Computed values

Compound, Symmetry, Method, Bulk elastic modulus [GPa]
rhombohedral Al6As4GaN3, R3m, PET-MAD-S 1.6 (machine-learned potential), 97
cubic AgCaPt4, F-43m, GGA-PBEsol, 172